{"formula": "unmodified MgO (100) surface", "case": "ordered monolayer of the alcohol C12H26O (R-OH → RO* + H*, R = dodecyl, H* on a surface anion), 3.25 molecules per square nanometre, with 2 in the computational cell", "xc": "optB88-vdW on rev-vdW-DF2 geometries", "remark": "not checked against measurements; protons moved, so the layer isn't quite the equation's product", "reaction energy per molecule (from the uncoated surface and the gas, negative if favourable) [eV]": -2.07}
{"formula": "amorphous Ga-Zn oxide (Ga:Zn = 1:5)", "case": "Zn atom (bonded to 4 O at 1.94 to 2.02 Å) (the higher in coupling of 2 such), defect-free, quenched sample 6", "xc": "r2SCAN", "remark": "such values missed their lab check; a learned potential made the glass", "quadrupole coupling C_Q of ⁶⁷Zn [MHz]": 13.6, "field-gradient asymmetry η": 0.47}
{"formula": "Au/Al(110) (single adatom)", "xc": "transition-state theory on RPBE with r2SCAN+rVV10's prefactor", "remark": "the same calculation in r2SCAN+rVV10 missed its lab check on barriers; the prefactor is assumed, and may be tenfold off", "rate per path of exchange with a surface atom (25 °C) [s⁻¹]": 32000, "rate per path of exchange with a surface atom (100 °C) [s⁻¹]": 1.2e+06, "rate per path of exchange with a surface atom (250 °C) [s⁻¹]": 7.5e+07, "rate per path of exchange with a surface atom (400 °C) [s⁻¹]": 7.4e+08}
{"formula": "an extra Ag atom in amorphous Zn2SiO4", "case": "charge +2, Fermi level at mid-gap, mean over cells' lowest sites", "xc": "PBEsol on r2SCAN geometries", "remark": "not checked against measurements; a learned potential made the glass", "solution energy (against bulk Ag) [eV]": 1.82, "solution energy (against a free Ag atom) [eV]": -1.27}
{"formula": "H₂PO₄⁻-induced splitting of Si(CH₃)₃-NHSiH₃ (SiCN model cluster) at its Si–N bond under aqueous conditions", "case": "direct mechanism with no adduct intermediate, 3 additional explicit waters, etchant concentration 1 mol/L", "xc": "r2SCAN-D4/SMD//B3LYP-D4", "remark": "this method missed its lab check", "Gibbs energy of the reactant complex relative to the separated reactants (25 °C) [kJ/mol]": 14.6, "Gibbs energy of the transition state relative to the separated reactants (Si-O forms and Si-N breaks, 25 °C) [kJ/mol]": 85.0, "Gibbs energy of the product complex relative to the separated reactants (25 °C) [kJ/mol]": -30.6}
{"formula": "gaseous TeCl(OtBu)", "case": "name: (tert-butoxo)chlorotellurium", "xc": "G0W0@ωB97X-D3(BJ)//ωB97X-D3(BJ)", "remark": "not checked against measurements", "binding energy of occupied level 2 (counted from the highest, with levels of like energy grouped) [eV]": 10.6, "binding energy of occupied level 3 (counted from the highest, with levels of like energy grouped) [eV]": 11.0, "binding energy of occupied level 4 (counted from the highest, with levels of like energy grouped) [eV]": 11.8, "binding energy of occupied level 5 (counted from the highest, with levels of like energy grouped) [eV]": 12.1, "binding energy of occupied level 6 (counted from the highest, with levels of like energy grouped) [eV]": 12.5, "binding energy of occupied level 7 (counted from the highest, with levels of like energy grouped) [eV]": 12.9}
{"formula": "ZnSe", "case": "hydrogen at an interstitial site paired with indium on the zinc site, charge 0, C3v symmetry, local vibrational mode: the highest of 2, mainly a stretch of In-H", "xc": "r2SCAN", "share of the mode's kinetic energy (on the defect's H)": 0.99, "angle of the motion from a ⟨111⟩ direction (for the defect's H) [degrees]": 0}
{"formula": "AlAs", "case": "arsenic vacancy paired with beryllium on the aluminum site, charge +2, atom: Be with 3 As at 2.21 Å, part of the defect", "xc": "r2SCAN", "Bader charge of Be (ground state) [e]": 1.54}
{"formula": "α-cristobalite SiO₂(101) surface with 4.9 single silanol groups per nm²", "case": "band of the O-H stretch of weakly hydrogen-bonded OH bonded to Si (one mode per cell) at the reacting site before the step O-HfBr3* + H2S → O-HfBr2(SH)* + HBr (earlier: HfBr4 binds at O-H and loses Br as HBr), A_cell = 1.6 nm²", "xc": "r2SCAN+rVV10", "mean length of the stretching bonds [Å]": 0.969, "Cartesian force constant between the bond's two atoms (along the bond) [eV/Å²]": 45.1, "hydrogen-bond length from H to Br [Å]": 2.40}
{"formula": "gaseous IrCp(PMe3)", "case": "name: (cyclopentadienyl)(trimethylphosphine)iridium", "xc": "G0W0@ωB97X-D3(BJ)//ωB97X-D3(BJ)", "remark": "not checked against measurements", "binding energy of occupied level 7 (counted from the highest, with levels of like energy grouped) [eV]": 8.1, "binding energy of occupied level 8 (counted from the highest, with levels of like energy grouped) [eV]": 8.9, "binding energy of occupied level 9 (counted from the highest, with levels of like energy grouped) [eV]": 9.3, "binding energy of occupied level 10 (counted from the highest, with levels of like energy grouped) [eV]": 10.1, "binding energy of occupied level 11 (counted from the highest, with levels of like energy grouped) [eV]": 10.6, "binding energy of occupied level 12 (counted from the highest, with levels of like energy grouped) [eV]": 11.1}
{"formula": "MgAl₂O₄ spinel", "case": "tungsten on the aluminum site, using elemental reference phases for the atomic chemical potentials", "xc": "rev-vdW-DF2 with HSE06 band edges", "remark": "not checked against measurements", "formation energy with Fermi level in mid gap [eV]": 5.75, "most stable charge with Fermi level in mid gap [e]": 1}
{"formula": "TaBr₅(ads) → TaBr₄(ads) + Br(ads) on TaSi₂(101̄2) (Si termination, Cl precoverage 7.9 nm⁻²)", "case": "lateral cell area: 1.53 nm²", "xc": "r2SCAN+rVV10//rev-vdW-DF2", "remark": "the same calculation in rev-vdW-DF2 missed its lab check on clean surfaces' barriers; the surface itself rearranges; counts from the reactant's rearranged layer; the top may be too high, as its layer is in a higher form than the reactant's; may include a further rebuilding of the surface; the clean surface was searched harder than the layer; it binds differently on the clean surface", "energy of the transition state less that on the clean surface, both relative to the gas [eV]": 2.76}
{"formula": "hexagonal BN", "case": "carbon on the boron site paired with carbon on the boron site, at the measured lattice, charge +1, spin 1/2, about C2v symmetry, nucleus: B with 3 N at 1.44 to 1.47 Å, 2.5 Å from the atom with the most spin, mean of 2 alike", "xc": "DD-PBE0 on HSE06 geometries", "isotropic ¹¹B hyperfine coupling a [MHz]": 1.56, "axial ¹¹B hyperfine coupling b (A∥ = a + 2b) [MHz]": 1.35, "quadrupole coupling eQVzz/h of ¹¹B [MHz]": 3.51, "net spin on the atom (in its Voronoi cell) [electrons]": 0.024}
{"formula": "amorphous In-Zn-O with In:Zn = 5:1", "case": "O atom (bonded to 3 In and 1 Zn; 3.86 Å from the defect) at an O vacancy holding one H (charge -1; as H on metal; the missing O was bonded to 4 In; nearest metals In at 1.7 Å, In at 2.4 Å, In at 2.4 Å, In at 2.8 Å and Zn at 3.4 Å)", "xc": "LAK on r2SCAN geometries", "remark": "such values missed their lab check; a learned potential made the glass; metals trap two of the electrons, and in HSE06 such forms are almost never as stable as charge +1", "quadrupole coupling C_Q of ¹⁷O [MHz]": -1.06}
{"formula": "a single Al adatom at an A step (with a square microfacet) of Os(0001)", "xc": "RPBE", "remark": "the same calculation in r2SCAN+rVV10 missed its lab check on metal adatoms", "adsorption energy at the step's foot, from the free atom (negative if bound) [eV]": -4.917}
{"formula": "HfZrO4", "sg": "Pc", "case": "Ga on Hf's site next to a vacancy of O, on the O site with 2 Hf + 1 Zr neighbours at a mean 2.11 Å, net spin 0 μB at charge +1 and 1 μB at charge 0, in a metastable form at charge +1", "xc": "DD-r2SCAN", "remark": "one charge is never the lowest (negative U); the host also self-traps holes; such values missed their lab check", "emission width at 0 K (hole capture at charge 0) [eV]": 0.56}